DFT results

Compound	Space group	System	Method	Remark	Result
HfNb2CN2	I4mm	-	r2SCAN	-	lattice constant a 3.151 Å; lattice constant c 13.65 Å; density 9.906 g/cm³; mean distance to the nearest neighbour 2.198 Å; shortest distance between two atoms 2.165 Å
orthorhombic Ta2Zn3Al3	Pmmm	-	TM	-	density of states within about 0.4 eV of the Fermi level 0.329 states/eV per atom
(10-10) rhombohedral BaLaTe2 surface	R-3m	d_slab = 6.7 Å	PBEsol	-	density of states within about 0.2 eV of the Fermi level 0.861 states/eV per atom
monoclinic Cu2InSeS2	Cc	Te(Se) center, substitution level 1/6	PET-OMat-S (machine-learned potential)	-	substitution energy 0.35 eV
(110) tetragonal IrCoGe2 surface	P4/mmm	d_slab = 4.1 Å	LDA	-	magnetic moment 0.21 μB/atom
orthorhombic LaHfCo10	Pmmm	V(Co)^× center (site 2 of 5), 24-atom supercell	r2SCAN+rVV10	-	density of states within about 0.4 eV of the Fermi level 0.896 states/eV per atom; spin polarisation near the Fermi level -60.22 %; net spin moment of the cell 28.47 μB; largest spin moment on one atom 1.817 μB
(110) rock salt lead polonide surface	-	d_slab = 9.3 Å	PBEsol	-	electron affinity 4.07 eV
HfIrGe	Pnma	(100) surface, 9.7 Å film	PBEsol	-	density of states within about 0.2 eV of the Fermi level 0.488 states/eV per atom
In2Sb2SeTe5	Cm	neutral Te vacancy (site 3 of 5), 30-atom cell	LDA	-	density of states within about 0.4 eV of the Fermi level 0.216 states/eV per atom
Sr2AuBi	Fm-3m	(110) surface, 13.9 Å film	r2SCAN+SOC	doubtful: it includes the strain energy of another functional's geometry	surface energy 0.54 J/m2
(100) orthorhombic RbAuS2 surface	Cmcm	d_slab = 5.7 Å	PBEsol	-	electron affinity 3.02 eV
Co3Pd5Ni2	P3m1	-	r2SCAN	-	density of states within about 0.4 eV of the Fermi level 1.068 states/eV per atom; spin polarisation near the Fermi level -64.27 %; largest spin moment on one atom 2.178 μB
(100) tetragonal TiNi4Cu3 surface	I4/mmm	d_slab = 3.6 Å	PBEsol	-	work function 4.76 eV
orthorhombic In3Ga2AlSb6	Pmm2	S(Sb) center (site 5 of 6), substitution level 1/12	LDA	-	calculated gap between filled and empty levels 0.000 eV
hexagonal MnAl5	P-62m	V(Mn)^× center, Mn-rich environment, 36 atoms per supercell	r2SCAN	doubtful: the cells may be in different spin or electronic states, so their differences needn't come from the stated change	formation energy 1.68 eV
Cd5ZnS4Te2	P3m1	Se substituting for Te (site 2 of 2), 1 in 8	HSE06	-	calculated widest gap near the Fermi level 0.752 eV; calculated gap between filled and empty levels 0.752 eV
(100) orthorhombic ZrRh2 surface	Pnma	d_slab = 8.3 Å	HSE06	-	calculated band gap 0.00 eV
Y3Sc2InN6	Cmmm	(010) surface, 7.1 Å film	HSEsol	-	electron affinity 1.79 eV
orthorhombic diindium pentatelluride	Cmc2_1	-	rev-vdW-DF2	-	electron effective mass 0.23 m_e
(100) tetragonal VMo surface	P4/nmm	d_slab = 12.2 Å	r2SCAN	doubtful: the cells may differ in a second way, such as a distortion that only some of them made, so their differences needn't come from the stated change	density of states within about 0.2 eV of the Fermi level 0.894 states/eV per atom
(010) monoclinic Zr2Mo3Si4 surface	P2_1/c	d_slab = 13.4 Å	AM05	-	work function 3.37 eV
V3W	Fm-3m	neutral V vacancy (next to 8 V), 32-atom cell, W-rich	BEEF-vdW	doubtful: it includes the strain energy of another functional's geometry	formation energy 2.98 eV
trigonal Pb2SnS2Te	P3m1	Te(Pb)^× center (site 2 of 4), 36-atom supercell	rMS-RPBEl	-	calculated widest gap near the Fermi level 0.274 eV; calculated gap between filled and empty levels 0.274 eV
tetragonal TiTa5Pt2	P-4m2	-	HSE12s	-	density of states within about 0.4 eV of the Fermi level 0.630 states/eV per atom
orthorhombic cadmium diarsenide	Pna2_1	V(As)^× center (site 1 of 2), 24-atom supercell	r2SCAN	-	mean outward shift of the defect site's first shell of neighbours -0.030 Å; largest shift of a host atom 0.498 Å
tetragonal La2Y4Li5Ag	I4/mmm	-	PBEsol	-	formation energy 0.07 eV/atom
monoclinic Pb2CdO2Cl2	C2/m	-	GW (G0W0 from PBE)	-	calculated band gap 3.16 eV
Hf4GaN2	P21/m	neutral Ga vacancy, 28-atom cell	r2SCAN+D3(BJ)	-	density of states within about 0.4 eV of the Fermi level 0.324 states/eV per atom
(10-10) hexagonal Zr3Ir2RhAl3 surface	P-62m	d_slab = 6.1 Å	HLE17	-	calculated band gap 0.00 eV
trigonal CoCuAl	P3m1	V(Cu)^× center, 27-atom supercell, referenced to the pure elements	r2SCAN	-	formation energy 1.32 eV
ZrMnPt2	I4/mmm	(100) surface, 10.0 Å film	LDA	-	work function 4.09 eV
monoclinic Zn3Ta2O8	C2/c	Bi(Zn) center (site 1 of 2), substitution level 1/6	LDA	-	net spin moment of the cell 0.922 μB; largest spin moment on one atom 0.433 μB